First-principles data

Task: estimate the DFT (r2SCAN) result for Zn2Hf4N3 in P-3m1.
Answer: calculated VBM–CBM gap 0.00 eV

Task: estimate the hybrid DFT (HSE06) result for Li2Mg2Si3Te3Se6 in P1.
Answer: calculated VBM–CBM gap 2.24 eV

Task: estimate the GW (G₀W₀@r2SCAN) result for CdGa2Se4 in R3, no. 146 (start: r²SCAN).
Answer: calculated VBM–CBM gap 2.81 eV
As measured, CdGa2Se4 (defect chalcopyrite, I-4) has a band gap of 2.43 eV (298 K).

Q: What does hybrid DFT (HSE06) give for Mg4ON2 in R3m, no. 160?
A: The calculated VBM–CBM gap is 2.19 eV.